* Ruddlesden-Popper Ba4Zr3O10, stress-free, space group Cmce, the ideal Ruddlesden-Popper cell's axes a ≤ b: DFT (PBEsol) (remark: the same calculation in PBEsol on the r2SCAN+rVV10 structure missed its lab check; its symmetry isn't settled) electronic contribution to the permittivity along a 4.75, high-frequency dielectric constant along b 4.75, ε^∞_cc 4.77